Calculated properties

compound & space group & theory & remark & result & expt. \\
\hline
C7H11NO4 & P2_1, No. 4 & r2SCAN+rVV10 & - & bulk-to-shear modulus ratio 1.90; speed of longitudinal sound waves 4.57 km/s; v_t 2.54 km/s; average elastic wave velocity v_m 2.83 km/s; θ_Debye 426 K; minimum lattice thermal conductivity κ_min 1.4 W m-1 K-1 & - \\
CuTcF7 & C2/c, No. 15 & r2SCAN+U & - & calculated E_gap 0.67 eV & - \\
EuGe2VO7 & C2, No. 5 & r2SCAN+U & - & saturation magnetization 0.67 T; P(E_F) 100 % & - \\
FeTcF6 & P-1, No. 2 & r2SCAN+U & - & total magnetic moment per atom 0.12 μ_B/atom & - \\
LaMnFeC2 & I-4m2, No. 119 & r2SCAN & metallic, and in good metals electrons carry most of the heat & bulk-to-shear modulus ratio 1.92; speed of longitudinal sound waves 6.16 km/s; v_t 3.41 km/s; average elastic wave velocity v_m 3.80 km/s; θ_Debye 486 K; minimum lattice thermal conductivity κ_min 1.3 W m-1 K-1 & - \\
La3RuSn & P-1, No. 2 & r2SCAN & - & DOS at the Fermi level 0.75 per eV per atom & - \\
Ca2MnTa2O8 & C2/c, No. 15 & HSE06 & - & calculated E_gap 4.42 eV & - \\
La2MgNi3P4 & P-4m2, No. 115 & r2SCAN & - & ε_2^inter(0.5 eV) 46; ε_2^inter(0.75 eV) 27; ε_2^inter(1 eV) 20; ε_2^inter(1.25 eV) 16; ε_2^inter(1.5 eV) 15; ε_2^inter(2 eV) 14 & - \\
Ta5W4Mo & P4/mmm, No. 123 & r2SCAN & - & bare intraband plasma frequency ħω_p 7.62 eV; lowest unscreened intraband plasma energy over electric-field directions 7.17 eV; Q_LSP (−ε′/ε″) at 633 nm 0.21; solar absorptance α_s (opaque) 35 %; daylight transmittance of a 10 nm film 28 %; bandwidth of hyperbolic dispersion 0.00 eV & - \\
ZnGa5Al6 & C2/m & r2SCAN & - & 44 component of the elastic stiffness tensor in Voigt notation 20.8 GPa; 55 component of the elastic stiffness tensor in Voigt notation 16.3 GPa; 66 component of the elastic stiffness tensor in Voigt notation 13.0 GPa; 15 component of the elastic stiffness tensor in Voigt notation -0.7 GPa; 25 component of the elastic stiffness tensor in Voigt notation 0.3 GPa; 35 component of the elastic stiffness tensor in Voigt notation -0.1 GPa & - \\
Nb6FeAs2 & P-62m, No. 189 & r2SCAN & - & calculated E_gap 0.00 eV & - \\
TlS2IO8 & C2/m, No. 12 & HSE06 & - & calculated E_gap 3.99 eV & - \\
KLiIn2I8 & P-3, No. 147 & r2SCAN+rVV10 & - & distance to the convex hull 23 meV/atom; cohesive energy 2.53 eV per atom; crystal density 4.39 g cm⁻³; formation energy per atom including spin-orbit coupling -0.898 eV per atom & - \\
Pb3Se2Cl2 & C2/m, No. 12 & r2SCAN+rVV10 & - & electron m* (∥ b) 0.17 m0; electron effective mass m* parallel to the reciprocal axis a* 0.27 m0; electron m* (∥ c) 1.4 m0 & - \\
hexagonal delafossite YCuO2 & - & r2SCAN & - & effective mass of electrons 0.83 m0 & - \\
Mg3Au12Ga & P4/mmm, No. 123 & r2SCAN & - & optical reflectivity R at 450 nm 54 %; optical reflectivity R at 550 nm 61 %; optical reflectivity R at 633 nm 70 %; optical reflectivity R at 650 nm 71 % & - \\
potassium iodate & R3c, No. 161 & r2SCAN shifted to the HSE06 gap & - & ordinary index n_o at 589 nm (E ⊥ c) 1.99; refractive index along the c axis at 589 nm 1.77 & KIO3 (triclinic, P1): refractive index = 1.6959 (single crystal, at 589 nm, least principal value, 298 K), refractive index = 1.7 (single crystal, at 500 nm, least principal value) \\
C3H6N8O3 & P2_1/c, No. 14 & r2SCAN+rVV10 & - & distance to the convex hull 489 meV/atom; cohesive energy 4.24 eV per atom; crystal density 1.90 g cm⁻³ & - \\
Y4CO3 & P2/c, No. 13 & r2SCAN & - & atomic volume 14.5 A^3/atom & - \\
PtSc7Cl12 & R-3, No. 148 & r2SCAN & - & total spin magnetization with SOC 1.00 μB per formula unit & - \\
Sc3Au3Sb4 & I-43d, No. 220 & r2SCAN & - & Sc 3d orbital occupancy per atom 1.8; normalized first moment of the occupied Sc 3d projected density of states about the VBM -1.93 eV; Au 5d orbital occupancy per atom 9.6; normalized first moment of the occupied Au 5d projected density of states about the VBM -5.38 eV; Sb 5s orbital occupancy per atom 1.7; normalized first moment of the occupied Sb 5s projected density of states about the VBM -9.28 eV & - \\
BaGeSi3O9 & P-6c2, No. 188 & r2SCAN & - & V_zz at the Ba nucleus 16.9 ×10²¹ V/m²; Ba quadrupolar asymmetry parameter η_Q 0.00; magnitude of the Ba quadrupole coupling constant 96.4 MHz; highest Ba NQR frequency 48.2 MHz; V_zz at the Ge nucleus -0.85 ×10²¹ V/m²; Ge quadrupolar asymmetry parameter η_Q 0.00 & - \\
AuZn2 & Cmcm, No. 63 & r2SCAN & - & optical reflectivity R at 450 nm 71 %; optical reflectivity R at 550 nm 74 %; optical reflectivity R at 633 nm 76 %; optical reflectivity R at 650 nm 76 % & - \\
La3B2N4 & Immm & r2SCAN & - & optical reflectivity R at 450 nm 23 %; optical reflectivity R at 550 nm 22 %; optical reflectivity R at 633 nm 20 %; optical reflectivity R at 650 nm 20 % & - \\